Calculated properties

| compound | case | method | remark | result |
|---|---|---|---|---|
| amorphous In2O3 | metal atom (of those within 4 Å) whose 1s level changes most at an O vacancy (charge +2) | LAK ΔSCF on r²SCAN geometries | not checked against measurements; a learned potential made the glass; without the cell's charged background, about 0.2 eV higher per unit of positive charge; some sites aren't minima in HSE06; some sites include a lasting rearrangement of the glass | mean In 3d core-level binding-energy shift over 29 In sites (relative to the In mean in the defect-free film) 0.36 eV; lower end of the range of In 3d binding-energy shifts ΔE_b at 29 In sites (zero at the In mean of the film without defects) -0.19 eV; ΔBE(In 3d) relative to the In mean in the defect-free film (max of 29 In sites) 0.85 eV; ΔE_B(In 3d) relative to the In average in the defect-free film (mean of the 6 sites coordinated to 4 O) 0.42 eV; ΔE_B(In 3d) relative to the In average in the defect-free film (mean of the 21 sites coordinated to 5 O) 0.33 eV |
| amorphous InZnO_x (In/Zn = 2/1) | In atom (with a share of the trapped electrons; neighbours O at 2.12, 2.16, 2.24 and 2.26 Å; nearest metal In at 2.92 Å; 2.81 Å from the defect) at interstitial H (charge -1; as a hydroxyl; nearest metals Zn at 2.5 Å, Zn at 2.6 Å, Zn at 2.6 Å, In at 2.7 Å and In at 2.8 Å) | LAK ΔSCF on r²SCAN geometries | not checked against measurements; a learned potential made the glass; it may ionize in a larger cell; metals trap two of the electrons, and in HSE06 such forms are almost never as stable as charge +1; without the cell's charged background, about 0.2 eV higher per unit of positive charge | In 3d BE shift vs. mean In BE of the defect-free film -0.27 eV |
| amorphous multicomponent oxide with In, Ga and Zn cations in a mole ratio of 4:1:1 | In atom (with a share of the trapped electrons; neighbours O at 2.10, 2.13, 2.30 and 2.34 Å; nearest metal In at 3.08 Å; 1.76 Å from the defect) at an O vacancy (charge 0; the missing O was bonded to 4 In; nearest metals In at 1.8 Å, In at 2.0 Å, In at 2.4 Å, In at 2.7 Å and In at 3.6 Å) | r²SCAN ΔSCF | not checked against measurements; a learned potential made the glass; it may ionize in a larger cell | In 3d BE shift vs. mean In BE of the defect-free film -0.54 eV |
| amorphous InGaO_x (In/Ga = 3/1) | In atom (neighbours O at 2.07, 2.11, 2.14 and 2.34 Å; H at 1.73 Å; nearest metal In at 3.45 Å; 1.73 Å from the defect) at interstitial H (charge -1; as H on metal; nearest metals In at 1.7 Å, In at 2.0 Å, In at 3.0 Å, In at 3.3 Å and In at 3.4 Å) | LAK ΔSCF on r²SCAN geometries | not checked against measurements; a learned potential made the glass; usually not the lowest form at this charge; without the cell's charged background, about 0.2 eV higher per unit of positive charge | In 3d BE shift vs. mean In BE of the defect-free film -0.19 eV |
| amorphous multicomponent oxide with In, Ga and Zn cations in a mole ratio of 5:1:6 | metal atom (of those within 4 Å) whose 1s level changes most at an O vacancy (charge +2) | LAK ΔSCF on r²SCAN geometries | not checked against measurements; a learned potential made the glass; without the cell's charged background, about 0.2 eV higher per unit of positive charge; some sites aren't minima in HSE06; some sites include a lasting rearrangement of the glass | mean In 3d core-level binding-energy shift over 14 In sites (relative to the In mean in the defect-free film) 0.32 eV; lower end of the range of In 3d binding-energy shifts ΔE_b at 14 In sites (zero at the In mean of the film without defects) -0.01 eV; ΔBE(In 3d) relative to the In mean in the defect-free film (max of 14 In sites) 0.66 eV; ΔE_B(In 3d) relative to the In average in the defect-free film (mean of the 7 sites coordinated to 4 O) 0.40 eV; ΔE_B(In 3d) relative to the In average in the defect-free film (mean of the 6 sites coordinated to 5 O) 0.23 eV |
| amorphous multicomponent oxide with In, Ga and Zn cations in a mole ratio of 1:3:6 | In atom (neighbours O at 2.06, 2.08, 2.11, 2.12 and 2.23 Å; nearest metal Zn at 3.19 Å), defect-free, quenched sample 5 | LAK ΔSCF on r²SCAN geometries | not checked against measurements; a learned potential made the glass | In 3d BE shift vs. mean In BE of the defect-free film -0.02 eV |
| amorphous InGaO_x (In/Ga = 2/1) | In atom (neighbours O at 2.09, 2.17, 2.18, 2.22 and 2.23 Å; H at 1.94 Å; nearest metal Ga at 3.09 Å; 1.94 Å from the defect) at an O vacancy holding two H (charge +2; as one H on metal and a hydroxyl; the missing O was bonded to 4 In; nearest metals In at 2.1 Å, In at 2.2 Å, In at 2.5 Å, In at 2.6 Å and Ga at 3.6 Å) | HSE06 ΔSCF on r²SCAN geometries | not checked against measurements; a learned potential made the glass; without the cell's charged background, about 0.2 eV higher per unit of positive charge | In 3d BE shift vs. mean In BE of the defect-free film -0.11 eV |
| amorphous multicomponent oxide with In, Ga and Zn cations in a mole ratio of 5:1:3 | In atom (with a share of the trapped electrons; neighbours O at 2.20, 2.22, 2.23 and 2.25 Å; nearest metal In at 2.91 Å; 1.82 Å from the defect) at an O vacancy with one H 2.5 Å away (charge -1; as H on metal; the missing O was bonded to 2 In, 1 Ga and 1 Zn; the metals nearest to the vacant site are In at 1.8 Å, In at 1.9 Å, In at 2.7 Å, In at 3.3 Å and Ga at 3.6 Å) | LAK ΔSCF on r²SCAN geometries | not checked against measurements; a learned potential made the glass; it may ionize in a larger cell; metals trap two of the electrons, and in HSE06 such forms are almost never as stable as charge +1; without the cell's charged background, about 0.2 eV higher per unit of positive charge | In 3d BE shift vs. mean In BE of the defect-free film -0.30 eV |
| a-HfO₂/a-In₃GaZn₂O₈ stack | In atom (bonded to 5 O at 2.05 to 2.32 Å and 1 H at 2.13 Å; bonded to the added H; 3.3 Å into the amorphous In3GaZn2O8 from the interface) at an O vacancy with added 2 H (charge +2; 1.3 Å into the amorphous In3GaZn2O8 from the interface) in a stack | r²SCAN ΔSCF on HSE06 geometries | atoms' shifts narrowly missed their lab check; one small model of the interface | In 3d binding energy shift relative to the average inside the defect-free amorphous In₃GaZn₂O₈ 0.52 eV |
| amorphous InZnO_x (In/Zn = 5/1) | In atom (neighbours O at 2.08, 2.13, 2.17 and 2.20 Å; H at 1.86 Å; nearest metal In at 3.15 Å; 1.86 Å from the defect) at an O vacancy holding one H (charge +1; as H on metal; the missing O was bonded to 3 In; nearest metals In at 2.0 Å, In at 2.0 Å, In at 2.2 Å, Zn at 3.3 Å and In at 3.6 Å) | r²SCAN ΔSCF | not checked against measurements; a learned potential made the glass; without the cell's charged background, about 0.2 eV higher per unit of positive charge | In 3d BE shift vs. mean In BE of the defect-free film 0.43 eV |
| amorphous multicomponent oxide with In, Ga and Zn cations in a mole ratio of 2:3:1 | In atom (with a share of the trapped electrons; neighbours O at 2.12, 2.19, 2.32 and 2.59 Å; nearest metal Ga at 2.76 Å; 2.91 Å from the defect) at interstitial H (charge -1; as a hydroxyl; nearest metals In at 2.6 Å, In at 2.7 Å, In at 2.7 Å, In at 2.8 Å and In at 2.9 Å) | r²SCAN ΔSCF | not checked against measurements; a learned potential made the glass; it may ionize in a larger cell; metals trap two of the electrons, and in HSE06 such forms are almost never as stable as charge +1; includes a lasting rearrangement of the glass; without the cell's charged background, about 0.2 eV higher per unit of positive charge | In 3d BE shift vs. mean In BE of the defect-free film -0.62 eV |
| amorphous multicomponent oxide with In, Ga and Zn cations in a mole ratio of 3:1:2 | In atom (with a share of the trapped electrons; neighbours O at 2.20, 2.26, 2.28, 2.40 and 2.59 Å; nearest metal In at 2.90 Å; 2.02 Å from the defect) at an O vacancy (charge 0; the missing O was bonded to 4 In; nearest metals In at 2.0 Å, In at 2.1 Å, In at 2.2 Å, In at 2.6 Å and Ga at 3.5 Å) | r²SCAN ΔSCF | not checked against measurements; a learned potential made the glass; includes a lasting rearrangement of the glass | In 3d BE shift vs. mean In BE of the defect-free film -0.19 eV |